Simulation summary

Al3 Mg2 Rh1 (P6₃/mmc, hexagonal)
functional: r²SCAN+SOC
near-Fermi-level density of states (DOS, window half-width ≈ 0.4 eV): 0.361 states/eV per atom